Computed values

DFT (r2SCAN) predicts that tetragonal Al2FeNi [#123] has an optical absorption per unit volume of a small spherical particle in water between 400 and 700 nm of 21 μm²/μm³ and an optical absorption per unit volume of a small spherical particle in water between 700 and 1350 nm of 5.8 μm²/μm³.
DFT (r2SCAN) predicts that tetragonal AlGe2Sc2 [#127] has an optical absorption per unit volume of a small spherical particle in water between 400 and 700 nm of 10 μm²/μm³ and an optical absorption per unit volume of a small spherical particle in water between 700 and 1350 nm of 4.1 μm²/μm³.
DFT (r2SCAN) predicts that monoclinic LuS4Y3 [#12] has an optical absorption per unit volume of a small spherical particle in water between 400 and 700 nm of 69 μm²/μm³ and an optical absorption per unit volume of a small spherical particle in water between 700 and 1350 nm of 2.0 μm²/μm³.
DFT (r2SCAN) gives ScFeZn4 [F-43m] an optical absorption per unit volume of a small spherical particle in water between 400 and 700 nm of 14 μm²/μm³ and an optical absorption per unit volume of a small spherical particle in water between 700 and 1350 nm of 4.0 μm²/μm³.
DFT (r2SCAN) predicts that Sc2Ag3Zn4 [P-3m1] has an optical absorption per unit volume of a small spherical particle in water between 400 and 700 nm of 21 μm²/μm³ and an optical absorption per unit volume of a small spherical particle in water between 700 and 1350 nm of 5.4 μm²/μm³.
DFT (r2SCAN) predicts that orthorhombic Pt5RhSc2 [#55] has an optical absorption per unit volume of a small spherical particle in water between 400 and 700 nm of 7.9 μm²/μm³ and an optical absorption per unit volume of a small spherical particle in water between 700 and 1350 nm of 5.4 μm²/μm³.
DFT (r2SCAN) predicts that Mg5IrPt4 [P4/mmm] has an optical absorption per unit volume of a small spherical particle in water between 400 and 700 nm of 21 μm²/μm³ and an optical absorption per unit volume of a small spherical particle in water between 700 and 1350 nm of 3.6 μm²/μm³.
DFT (r2SCAN) gives ScRhCu2 [I4/mmm] an optical absorption per unit volume of a small spherical particle in water between 400 and 700 nm of 9.7 μm²/μm³ and an optical absorption per unit volume of a small spherical particle in water between 700 and 1350 nm of 5.8 μm²/μm³.
DFT (r2SCAN) gives monoclinic Au6CuGa2 [#12] an optical absorption per unit volume of a small spherical particle in water between 400 and 700 nm of 20 μm²/μm³ and an optical absorption per unit volume of a small spherical particle in water between 700 and 1350 nm of 2.4 μm²/μm³.
DFT (r2SCAN) gives orthorhombic Ag5Ca2Pt5 [#47] an optical absorption per unit volume of a small spherical particle in water between 400 and 700 nm of 19 μm²/μm³ and an optical absorption per unit volume of a small spherical particle in water between 700 and 1350 nm of 4.7 μm²/μm³.
DFT (r2SCAN) gives orthorhombic S5Sc4Y [#71] an optical absorption per unit volume of a small spherical particle in water between 400 and 700 nm of 59 μm²/μm³ and an optical absorption per unit volume of a small spherical particle in water between 700 and 1350 nm of 3.4 μm²/μm³.
r2SCAN+rVV10 gives monoclinic AuBi2PtSr [#11] an optical absorption per unit volume of a small spherical particle in water between 400 and 700 nm of 18 μm²/μm³ and an optical absorption per unit volume of a small spherical particle in water between 700 and 1350 nm of 7.3 μm²/μm³.